DFT results

According to hybrid DFT (HSE06), FeHfTe [#216] has a calculated E_gap of 1.80 eV. At the DFT (r2SCAN) level, CsHf₂InO₁₂Rb₃SbZr [#1] shows a calculated E_gap of 3.10 eV.